DFT results

When gaseous ReBr3⁻ (sextet, anion of: rhenium tribromide) is calculated with ωB97X-D3(BJ), the Re-Br distance (center to ligand) is 2.521 Å, the smallest Br-Re-Br angle is 117 degrees and the largest Br-Re-Br angle is 122 degrees.

We ran ωB97X-D3(BJ) on gaseous ReBr4⁺ (triplet, cation of: rhenium tetrabromide) and found that its Re-Br distance (center to ligand) is 2.295 Å, its smallest Br-Re-Br angle is 109 degrees and its largest Br-Re-Br angle is 110 degrees.